Computed values

[PBEsol on HSE06 geometries] gallium nitride, ruthenium substituting for gallium (Ru_Ga), charge 0, spin 1/2, about Cs symmetry, nucleus: Ga with 4 N at 1.93 to 1.96 Å, 6.39 Å from the atom with the most spin, mean of 2 alike (remark: the isotropic part lacks core polarization): A_iso(⁶⁹Ga) = 25.2 MHz, ⁶⁹Ga anisotropic hyperfine parameter b (A∥ = a + 2b) = 0.61 MHz